Formula & Space group & System & Functional & Remark & Result \\
\hline
Al2NdLaO6 & No. 155 & - & r2SCAN meta-GGA & - & bulk modulus 205 GPa \\
MgCoIrS4 & Imma & (121) surface, no spin & r2SCAN meta-GGA & - & surface energy γ 1.07 J m-2 \\
GeSiO4 & Cmmm & temperature: 300, grain: 20 & r2SCAN meta-GGA & - & lattice thermal conductivity κL in the c direction at 300 K from the phonon BTE with the r2SCAN functional 68.56 W m-1 K-1 \\
TaTc & Pm-3m & - & r2SCAN meta-GGA & - & avg. imaginary dielectric constant from band-to-band transitions (800–2500 nm) 8.3; mean absorption cross section per unit volume of a small sphere in water at wavelengths from 700 to 1350 nm 2.7 μm² per μm³; mean absorption cross section per unit volume of a small sphere in water at wavelengths from 400 to 700 nm 6.8 μm² per μm³ \\
YTi3B8 & P6/mmm & - & r2SCAN meta-GGA & - & volume per atom 9.3 Å³/atom \\
MoZnBaF7 & No. 14 & - & r²SCAN+U & the magnetic order is undecided & maximum on-site magnetic moment 1.71 μB; magnetic polarization J 0.00 T; energy advantage of parallel spin alignment over the best alternative arrangement 0.0 meV per magnetic atom \\
PtLaSi2(100) surface & No. 63 & - & r2SCAN meta-GGA & - & surface energy γ 1.43 J m-2 \\
NF3 & P-1 & (01-1) surface & r²SCAN+rVV10 & - & surface energy γ 0.09 J m-2 \\
Tl2SbTe & Fm-3m & - & r2SCAN meta-GGA & - & ΔEf 0.08 eV/atom \\
Be2BN & R-3m & - & r2SCAN meta-GGA & - & magnetic moment 0.00 μ_B/atom \\
Bi2Ir5RhTi2Hf4Sb4 & No. 115 & - & Meep, on r²SCAN with the gap of HSE06 & - & wire-grid extinction ratio (ER) at λ = 365 nm 52.8 dB; wire-grid polarizer transmittance at 365 nm 56 % \\
Si2C5 & No. 33 & - & r2SCAN meta-GGA & - & magnetic moment 0.00 μ_B/atom \\